the vapor-phase ligand metathesis of Sc(C2H5)Cl2 with Zn(C2H5)2 giving Sc(C2H5)2Cl and Zn(C2H5)Cl was studied in collision-limit rate theory on r2SCAN-D4//ωB97X-D3(BJ) (remark: not checked against measurements; no saddle was found, and the real rate may be far lower), where its log10 of an upper bound on the rate constant in cm³ molecule⁻¹ s⁻¹ (100 °C, high-pressure limit) equals -18.4, its log10 of an upper bound on the rate constant in cm³ molecule⁻¹ s⁻¹ (200 °C, high-pressure limit) equals -16.6, its log10 of an upper bound on the rate constant in cm³ molecule⁻¹ s⁻¹ (300 °C, high-pressure limit) equals -15.3 and its log10 of an upper bound on the rate constant in cm³ molecule⁻¹ s⁻¹ (400 °C, high-pressure limit) equals -14.5.
Within collision-limit rate theory on r2SCAN-D4//ωB97X-D3(BJ), the vapor-phase ligand metathesis of NbHF4 with BH3 giving NbH2F3 and BH2F (remark: not checked against measurements; no saddle was found, and the real rate may be far lower) is found to have a log10 of an upper bound on the rate constant in cm³ molecule⁻¹ s⁻¹ (100 °C, high-pressure limit) of -13.1, a log10 of an upper bound on the rate constant in cm³ molecule⁻¹ s⁻¹ (200 °C, high-pressure limit) of -12.1, a log10 of an upper bound on the rate constant in cm³ molecule⁻¹ s⁻¹ (300 °C, high-pressure limit) of -11.5 and a log10 of an upper bound on the rate constant in cm³ molecule⁻¹ s⁻¹ (400 °C, high-pressure limit) of -11.1.
the gas-phase ligand exchange TiH2Cl2 + AlH3 → TiH3Cl + AlH2Cl was studied in collision-limit rate theory on ωB97M-V//ωB97X-D3(BJ) (remark: not checked against measurements; no saddle was found, and the real rate may be far lower; the pair may be trapped as a complex), where its log10 of an upper bound on the rate constant in cm³ molecule⁻¹ s⁻¹ (100 °C, high-pressure limit) equals -14.4, its log10 of an upper bound on the rate constant in cm³ molecule⁻¹ s⁻¹ (200 °C, high-pressure limit) equals -13.2, its log10 of an upper bound on the rate constant in cm³ molecule⁻¹ s⁻¹ (300 °C, high-pressure limit) equals -12.4 and its log10 of an upper bound on the rate constant in cm³ molecule⁻¹ s⁻¹ (400 °C, high-pressure limit) equals -11.8.
Within collision-limit rate theory on ωB97M-V//ωB97X-D3(BJ), the gas-phase reaction Ta(OH)3F2 + H2O → Ta(OH)4F + HF (remark: this method missed its lab check on rates; no saddle was found, and the real rate may be far lower) is found to have a log10 of an upper bound on the rate constant in cm³ molecule⁻¹ s⁻¹ (100 °C, high-pressure limit) of -15.4, a log10 of an upper bound on the rate constant in cm³ molecule⁻¹ s⁻¹ (200 °C, high-pressure limit) of -14.2, a log10 of an upper bound on the rate constant in cm³ molecule⁻¹ s⁻¹ (300 °C, high-pressure limit) of -13.4 and a log10 of an upper bound on the rate constant in cm³ molecule⁻¹ s⁻¹ (400 °C, high-pressure limit) of -12.9.
the gas-phase protolysis NiCl2 + CH3CH2OH → Ni(CH3CH2O)Cl + HCl was studied in collision-limit rate theory on PW6B95-D3(BJ)//ωB97X-D3(BJ) (remark: the same calculation in ωB97M-V missed its lab check on rates; no saddle was found, and the real rate may be far lower), where its log10 of an upper bound on the rate constant in cm³ molecule⁻¹ s⁻¹ (100 °C, high-pressure limit) equals -16.4, its log10 of an upper bound on the rate constant in cm³ molecule⁻¹ s⁻¹ (200 °C, high-pressure limit) equals -14.9, its log10 of an upper bound on the rate constant in cm³ molecule⁻¹ s⁻¹ (300 °C, high-pressure limit) equals -13.9 and its log10 of an upper bound on the rate constant in cm³ molecule⁻¹ s⁻¹ (400 °C, high-pressure limit) equals -13.2.
Within collision-limit rate theory on r2SCAN-D4//ωB97X-D3(BJ), the vapor-phase ligand metathesis of Hf(CH3)3Cl with Al(CH3)3 giving Hf(CH3)4 and Al(CH3)2Cl (remark: not checked against measurements; no saddle was found, and the real rate may be far lower) is found to have a log10 of an upper bound on the rate constant in cm³ molecule⁻¹ s⁻¹ (100 °C, high-pressure limit) of -15.6, a log10 of an upper bound on the rate constant in cm³ molecule⁻¹ s⁻¹ (200 °C, high-pressure limit) of -14.2, a log10 of an upper bound on the rate constant in cm³ molecule⁻¹ s⁻¹ (300 °C, high-pressure limit) of -13.3 and a log10 of an upper bound on the rate constant in cm³ molecule⁻¹ s⁻¹ (400 °C, high-pressure limit) of -12.7.
the vapor-phase ligand metathesis of AlHCl2 with BH3 giving AlH2Cl and BH2Cl was studied in collision-limit rate theory on ωB97M-V//ωB97X-D3(BJ) (remark: not checked against measurements; no saddle was found, and the real rate may be far lower; the pair may be trapped as a complex), where its log10 of an upper bound on the rate constant in cm³ molecule⁻¹ s⁻¹ (100 °C, high-pressure limit) equals -16.9, its log10 of an upper bound on the rate constant in cm³ molecule⁻¹ s⁻¹ (200 °C, high-pressure limit) equals -15.2, its log10 of an upper bound on the rate constant in cm³ molecule⁻¹ s⁻¹ (300 °C, high-pressure limit) equals -14.0 and its log10 of an upper bound on the rate constant in cm³ molecule⁻¹ s⁻¹ (400 °C, high-pressure limit) equals -13.2.
Within collision-limit rate theory on PW6B95-D3(BJ)//ωB97X-D3(BJ), the gas-phase ligand exchange MnCp2 + Al(CH3)3 → Mn(CH3)Cp + Al(CH3)2Cp (remark: not checked against measurements; no saddle was found, and the real rate may be far lower; a ground state's spin is unsure) is found to have a log10 of an upper bound on the rate constant in cm³ molecule⁻¹ s⁻¹ (100 °C, high-pressure limit) of -16.7, a log10 of an upper bound on the rate constant in cm³ molecule⁻¹ s⁻¹ (200 °C, high-pressure limit) of -15.1, a log10 of an upper bound on the rate constant in cm³ molecule⁻¹ s⁻¹ (300 °C, high-pressure limit) of -14.0 and a log10 of an upper bound on the rate constant in cm³ molecule⁻¹ s⁻¹ (400 °C, high-pressure limit) of -13.2.
Within collision-limit rate theory on r2SCAN-D4//ωB97X-D3(BJ), the gas-phase protolysis Cu(hfac)(vtms) + CH3OH → Cu(CH3O)(vtms) + Hhfac (Hhfac: hexafluoroacetylacetone (enol), hfac: hexafluoroacetylacetonate, vtms: vinyltrimethylsilane, SiC5H12) (remark: the same calculation in ωB97M-V missed its lab check on rates; no saddle was found, and the real rate may be far lower) is found to have a log10 of an upper bound on the rate constant in cm³ molecule⁻¹ s⁻¹ (100 °C, high-pressure limit) of -27.4, a log10 of an upper bound on the rate constant in cm³ molecule⁻¹ s⁻¹ (200 °C, high-pressure limit) of -23.3, a log10 of an upper bound on the rate constant in cm³ molecule⁻¹ s⁻¹ (300 °C, high-pressure limit) of -20.5 and a log10 of an upper bound on the rate constant in cm³ molecule⁻¹ s⁻¹ (400 °C, high-pressure limit) of -18.6.
the vapor-phase ligand metathesis of HfH3Cl with AlH3 giving HfH4 and AlH2Cl was studied in collision-limit rate theory on CCSD(T)//ωB97X-D3(BJ) (remark: not checked against measurements; no saddle was found, and the real rate may be far lower; the pair may be trapped as a complex), where its log10 of an upper bound on the rate constant in cm³ molecule⁻¹ s⁻¹ (100 °C, high-pressure limit) equals -18.6, its log10 of an upper bound on the rate constant in cm³ molecule⁻¹ s⁻¹ (200 °C, high-pressure limit) equals -16.6, its log10 of an upper bound on the rate constant in cm³ molecule⁻¹ s⁻¹ (300 °C, high-pressure limit) equals -15.4 and its log10 of an upper bound on the rate constant in cm³ molecule⁻¹ s⁻¹ (400 °C, high-pressure limit) equals -14.4.
Within collision-limit rate theory on CCSD(T)//ωB97X-D3(BJ), the gas-phase reaction Al(CH3O)2F + CH3OH → Al(CH3O)3 + HF (remark: the same calculation in ωB97M-V missed its lab check on rates; no saddle was found, and the real rate may be far lower) is found to have a log10 of an upper bound on the rate constant in cm³ molecule⁻¹ s⁻¹ (100 °C, high-pressure limit) of -17.4, a log10 of an upper bound on the rate constant in cm³ molecule⁻¹ s⁻¹ (200 °C, high-pressure limit) of -16.0, a log10 of an upper bound on the rate constant in cm³ molecule⁻¹ s⁻¹ (300 °C, high-pressure limit) of -15.1 and a log10 of an upper bound on the rate constant in cm³ molecule⁻¹ s⁻¹ (400 °C, high-pressure limit) of -14.5.
Within collision-limit rate theory on ωB97M-V//ωB97X-D3(BJ), the gas-phase reaction Ru(CH3O)F4 + CH3OH → Ru(CH3O)2F3 + HF (remark: this method missed its lab check on rates; no saddle was found, and the real rate may be far lower; a ground state's spin is unsure; needs a change of spin, so may be far slower) is found to have a log10 of an upper bound on the rate constant in cm³ molecule⁻¹ s⁻¹ (100 °C, quartet path, high-pressure limit) of -9.4, a log10 of an upper bound on the rate constant in cm³ molecule⁻¹ s⁻¹ (200 °C, quartet path, high-pressure limit) of -9.4, a log10 of an upper bound on the rate constant in cm³ molecule⁻¹ s⁻¹ (300 °C, quartet path, high-pressure limit) of -9.4 and a log10 of an upper bound on the rate constant in cm³ molecule⁻¹ s⁻¹ (400 °C, quartet path, high-pressure limit) of -9.5.